DFT results

crystal; space group; system; theory; remark; result; experiment
amorphous InGaZnO4 of low density (5.24 g/cm³); -; "O atom (bonded to 1 Ga and 2 Zn; 3.24 Å from the defect) at an O vacancy holding one H (charge -1; as H on metal; the missing O was bonded to 1 In, 2 Ga and 1 Zn; nearest metals Zn at 1.6 Å, In at 2.0 Å, Ga at 2.3 Å, In at 3.2 Å and Ga at 3.4 Å)"; HSE06 on r²SCAN geometries; "such values missed their lab check; a learned potential made the glass; it may ionize in a larger cell; metals trap two of the electrons, and in HSE06 such forms are almost never as stable as charge +1"; C_Q (e²qQ/h) of ¹⁷O 4.02 MHz; -
aqueous conversion of [Bi(C6H5O7)(H2O)4] (distorted capped trigonal prismatic, singlet, ligand bound by 1 alcohol O and 2 carboxyl O, protonated at carboxyl O) to [Bi(C6H5O7)(H2O)2] (square pyramidal, singlet, ligand bound by 1 alcohol O and 2 carboxyl O, protonated at carboxyl O); -; "balanced by liquid water; ligand, in any protonation state: citrate"; ωB97M-V/SMD//B3LYP-D4 with no outer waters; not checked against measurements; change in standard Gibbs free energy at 25 °C -10.3 kJ mol⁻¹; -
gas-phase electron-impact ion-pair formation e⁻ + (CuH)2 → CuH⁺ + CuH⁻ + e⁻; -; -; B2GP-PLYP-D3(BJ)//ωB97X-D3(BJ); "not checked against measurements; the double hybrid and the other functionals disagree"; thermochemical threshold at 0 K 10.99 eV; -
single Cl-for-O substitution in an amorphous oxide with cation composition In:Ga:Zn = 1:3:2; -; charge +1, as a chloride ion, with Cl bonded to Ga at 2.20 Å, Zn at 2.55 Å, Ga at 2.63 Å, Zn at 2.83 Å; r2SCAN; "a learned potential made the glass; a lower form of another sort isn't counted"; "highest defect-mode frequency in the harmonic, fixed-host approximation 328 cm^-1; AIM charge q(Cl) of that atom -0.64 e"; -
Rh; Fm-3m; C-C pair (interstitial C), 108-site supercell, 4.07 Å apart, sharing 1 host neighbour, each C beside 6 Rh; r2SCAN; -; "excess relaxation volume of the pair over the two separated defects combined 0.5 Å^3; greatest distance moved by a host atom 0.16 Å; Bader charge on C -0.57 e; closest C-Rh contact 1.93 Å"; -
perovskite-phase CaTiO3; -; epitaxial (111) film, in-plane biaxial strain of 0%, orthorhombic Pnma; r²SCAN+rVV10; "not checked against measurements; its symmetry isn't settled"; "mean bond distance around Ca 2.468 Å; shortest Ca–ligand distance 2.337 Å; effective CN of Ca atoms 7.7; maximum Ca displacement from the ideal position 0.22 Å; mean bond distance around Ti 1.955 Å; shortest Ti–ligand distance 1.946 Å"; -
gaseous NiCl2(NCMe); -; name: (acetonitrile)dichloronickel; binary-encounter-Bethe (BEB) theory on Hartree-Fock orbitals with an ωB97M-V threshold; "not checked against measurements; Hartree-Fock's electronic state may differ from DFT's"; "electron-impact total ionization cross section (TICS) at 10 eV 0.00496 Å²; electron-impact total ionization cross section (TICS) at 12 eV 0.395 Å²; electron-impact total ionization cross section (TICS) at 15 eV 2.19 Å²; electron-impact total ionization cross section (TICS) at 20 eV 5.23 Å²; electron-impact total ionization cross section (TICS) at 30 eV 9.74 Å²; electron-impact total ionization cross section (TICS) at 50 eV 13.7 Å²"; -
4H-SiC; P63mc; Mn on Si's site, 4H polytype, charge -1, spin 2, on the quasi-cubic site of Si, about Cs symmetry, nucleus: Si with 4 C at 1.85 to 1.90 Å, 3.12 Å from the atom with the most spin, mean of 2 alike; PBEsol on HSE06 geometries; -; Voronoi atomic spin population ρ 0.027 electrons; -
a-SiO2 (4.1 OH/nm²); -; "RuO4 adsorbed on a full inhibitor layer of pivalic acid (bound by tBuCOOH + OH* → C5H9O2* + H2O; 2.8 per nm²), lateral cell area: 1.45 nm²"; HSE06-D3(BJ)//r²SCAN+rVV10; "not checked against measurements; one patch of a glass that a learned potential made; the slab has a lower form"; energy change on adsorption of the intact molecule (negative if bound) -0.59 eV; -
gaseous MnCpF; -; name: (cyclopentadienyl)fluoromanganese; binary-encounter-Bethe (BEB) theory on Hartree-Fock orbitals with an ωB97M-V threshold; "not checked against measurements; its ionization threshold is unsure; Hartree-Fock's electronic state may differ from DFT's"; "electron-impact total ionization cross section (TICS) at 10 eV 0.373 Å²; electron-impact total ionization cross section (TICS) at 12 eV 1.05 Å²; electron-impact total ionization cross section (TICS) at 15 eV 2.00 Å²; electron-impact total ionization cross section (TICS) at 20 eV 4.61 Å²; electron-impact total ionization cross section (TICS) at 30 eV 8.91 Å²; electron-impact total ionization cross section (TICS) at 50 eV 12.8 Å²"; -
isolated slab with 4 metal-atom layers built from bulk ferroelectric Pca21 HfO2 in the (110) orientation; -; polar along c, both faces bare; r²SCAN+rVV10; this method missed its lab check; "percent change in the distance between cation planes 1 and 2 with respect to the bulk (counting inward from each surface and averaging the two) -22.6 %; percent change in the distance between cation planes 2 and 3 with respect to the bulk (counting inward from each surface and averaging the two) 15.3 %"; -
an isolated pair of neutral N and Cu atoms; -; lowest electronic state found; scalar-relativistic r²SCAN; -; "highest occupied orbital eigenvalue εH at 0.125 Å -8.16 eV; highest occupied orbital eigenvalue εH at 0.15 Å -7.65 eV; highest occupied orbital eigenvalue εH at 0.2 Å -7.13 eV; highest occupied orbital eigenvalue εH at 0.25 Å -7.17 eV; highest occupied orbital eigenvalue εH at 0.3 Å -7.32 eV; highest occupied orbital eigenvalue εH at 0.35 Å -7.43 eV"; -
SiGe (F-43m) with Al on 3.7% of the Ge sites (8.7×10²⁰ cm⁻³); -; ordered alloy, periodic array of neutral dopants, at the undoped r2SCAN lattice, no spin-orbit coupling; TASK on r²SCAN geometries; not checked against measurements; "folding-corrected band slope dE/dk at the Fermi surface relative to the undoped band's 0.98; fraction of spectral weight remaining in the unfolded band at the Fermi surface (FS) 92 %; site-projected band weight on Al (Fermi surface) 3.3 %; projection of the pristine host band onto the atom the dopant replaces, at the Fermi surface 2.2 %"; -
protolytic cleavage of a ligand from TiF4 by (CH3)3CNH2 yielding Ti((CH3)3CNH)F3 and HF in the gas phase; -; -; ωB97M-V//ωB97X-D3(BJ); "this method missed its lab check on activation energies; the saddle lies below the separated products"; activation enthalpy at 298 K relative to the separated reactants on the singlet surface 61.5 kJ mol⁻¹; -
gas-phase dissociation Ir(MeCp)(chd) → Ir(chd) + MeCp; -; chd: 1,3-cyclohexadiene; ωB97M-V//ωB97X-D3(BJ); not checked against measurements; bond dissociation energy (BDE) at 0 K 5.57 eV; -
the reaction N2H4* + I* → NH2NH* + HI* on Mo(321); -; -; harmonic transition-state theory on RPBE//rev-vdW-DF2; -; "log10 of the forward rate constant in site⁻¹ s⁻¹ at 200 °C and unit coverages -5.0; log10 of the forward rate constant in site⁻¹ s⁻¹ at 300 °C and unit coverages -1.9; log10 of the forward rate constant in site⁻¹ s⁻¹ at 400 °C and unit coverages 0.4; 300 °C reverse rate constant per site at unit coverages, log10(k/s⁻¹) 9.5"; -
NH2 + Cl⁻ channel of DEA to gaseous NH2Cl; -; -; B2GP-PLYP-D3(BJ)//ωB97X-D3(BJ); not checked against measurements; thermochemical threshold at 0 K -1.07 eV; -
B2 RuAl; Pm-3m; -; RPBE//rev-vdW-DF2; -; E_form -0.63 eV atom⁻¹; formation enthalpy -120 kJ/mol
TaB; Cmcm; J ∥ [001] on (100), single crystal, Fuchs-Sondheimer-type diffuse surfaces with p = 0; r²SCAN + a Boltzmann size-effect model; "not checked against measurements; its bulk resistivity comes from a calculation that missed its lab check"; "line resistivity at 295 K (5 nm CD, aspect ratio 1) 33.7 μΩ-cm; line resistivity at 295 K (10 nm CD, aspect ratio 1) 20.9 μΩ-cm; line resistivity at 295 K (20 nm CD, aspect ratio 1) 14.3 μΩ-cm"; -
single H-for-Si substitution 3.0 Å under the mixed Co–Si termination of CoSi(100); -; H sits at the side of the vacancy, whose formation is included; RPBE on rescaled rev-vdW-DF2 geometries; the same calculation in rev-vdW-DF2 missed its lab check on pure metals; impurity segregation energy, E(this site) − E(same site type 4.4 Å deep) 0.01 eV; -
amorphous Ga-Zn-O with Ga:Zn = 1:2; -; "Zn atom (bonded to 5 O; 3.98 Å from the defect) at an O vacancy holding one H (charge +1; as H on metal; the missing O was bonded to 4 Zn; nearest metals Zn at 1.8 Å, Zn at 2.0 Å, Zn at 2.5 Å, Zn at 3.0 Å and Ga at 3.0 Å)"; LAK on r²SCAN geometries; "such values missed their lab check; a learned potential made the glass"; ⁶⁷Zn quadrupolar coupling constant C_Q 28.6 MHz; -
a-In–Ga–Zn–O with cation ratio In:Ga:Zn = 1:1:4; -; "O atom (bonded to 1 In and 3 Zn; 2.98 Å from the defect) at an O vacancy holding two H (charge 0; as two H on metals; the missing O was bonded to 1 Ga and 2 Zn; nearest metals Zn at 1.8 Å, Zn at 1.9 Å, Ga at 2.4 Å, Zn at 3.3 Å and Ga at 3.3 Å)"; HSE06 on r²SCAN geometries; "such values missed their lab check; a learned potential made the glass"; C_Q (e²qQ/h) of ¹⁷O 2.07 MHz; -
interstitial hydrogen in amorphous indium gallium zinc oxide (In:Ga:Zn = 1:1:2); -; model 1 (162 atoms/cell); DD-PBE0; "a learned potential made the glass; the activation energy is too high, to judge by measurements"; minimax barrier for long-range diffusion starting at the lowest-energy site, charge state +1 1.36 eV; -
electron-impact fragmentation of Mo(CO)2(PF3) gas into the positive ion Mo(CO)2⁺ and the negative ion PF3⁻; -; -; r²SCAN-D4//ωB97X-D3(BJ); not checked against measurements; thermochemical threshold at 0 K 10.02 eV; -
SiH2Cl_ad → SiHCl_ad + H_ad on IrSi (011) (Si-terminated, axes b < a < c); -; -; optB88-vdW//rev-vdW-DF2; the same calculation in rev-vdW-DF2 missed its lab check; barrier height from the adsorbed reactant to the transition state 0.24 eV; -
interstitial hydrogen in amorphous indium gallium zinc oxide (In:Ga:Zn = 1:2:1); -; -; HSE06; "a learned potential made the glass; not checked against measurements; in r2SCAN it would probably ionise first at some sites"; standard deviation over sites of the lowest single-hop migration barrier for H moving between metal atoms, charge state -1 0.44 eV; -
CO2* on γ-TiAl(110) with Al termination; -; -; rev-vdW-DF2; -; "shortest interfacial O–Al bond, adsorbate O to surface Al 1.83 Å; shortest interfacial C–Ti bond, adsorbate C to surface Ti 2.13 Å; shortest interfacial C–Al bond, adsorbate C to surface Al 2.25 Å; shortest interfacial O–Ti bond, adsorbate O to surface Ti 2.27 Å; maximum O–C bond distance in the adsorbate 1.38 Å"; -
S substituting for Ni at the coincidence interface of NiAl(110) with Ru(0001); -; substituting on the most open Ni site, one solute atom per 0.93 nm², matched at 8:15 surface cells, rotated by 30°, Ru strained by -0.2% and -2.2%; r2SCAN; "not checked against measurements; an idealized interface, with no sites tried inside the Ru"; ΔE_seg from a substitutional site in bulk NiAl (negative = attractive) -1.89 eV; -
the aqueous oxidation of the Ge-Ge bond of GeF3-GeH3 (a cluster model of germanium) by H2O2; -; 3 further explicit waters, etchant at 1 mol/L, multistep oxidation; PBE0-D3(BJ)/SMD//B3LYP-D4; this method missed its lab check; "Gibbs energy change ΔG for forming the prereaction complex from the separated reactants at 25 °C 26.9 kJ mol⁻¹; G_rel of TS1 (Ge-O formation, Ge-Ge scission, H transfer, T = 25 °C, isolated reactants as zero) 41.0 kJ mol⁻¹; Gibbs energy of the first intermediate relative to the separated reactants (with the bond broken and nothing in its place, 25 °C) 24.1 kJ/mol; free energy of INT2 (bond broken, no replacement group bound) with respect to the isolated reactants at 25 °C 34.1 kJ mol⁻¹; Gibbs energy of the third intermediate relative to the separated reactants (with the bond broken and nothing in its place, 25 °C) 25.5 kJ/mol; Gibbs energy of the fourth transition state relative to the separated reactants (Ge-O forms, O-O breaks and H transfer, 25 °C) 82.8 kJ/mol"; -
hydroxylated monoclinic ZrO2(-111), with 4.5 bridging OH per nm²; -; "HfCl4 adsorbed on a full inhibitor layer of butylphosphonic acid (bound by BuPO3H2 + OH* → PC4H10O3* + H2O; 4.5 per nm²), less one molecule per cell,, 1.33 nm² cell"; transition-state theory on r²SCAN+rVV10; "not checked against measurements; a better pose may have been missed; the reference layer relaxed to a lower form; with estimated vibrations"; common logarithm of k_des in s⁻¹ for the molecularly adsorbed species leaving intact at 150 °C 12.3; -
La3Os; Pnma; r2SCAN structure, axes c < a < b; r2SCAN; -; ballistic-limit conductance per cross-sectional area, current crossing the (111) plane 0.222 ×10¹⁵ S/m²; -
adsorbate-free Ir (111) facet; -; "C atom (in CH3In; bonded to 3 H and In) of reacted InMe3 (split into CH3In (on Ir) and 2 × CH3 (on Ir)), at a coverage of 0.98/nm²"; RPBE ΔSCF on r²SCAN+rVV10 geometries; "its lab check passed, but had no case like this; other products may be lower; a charge-transfer final state, so the main line may lie higher"; C 1s XPS peak position on a Fermi-referenced binding-energy scale calibrated with one measured line 283.73 eV; -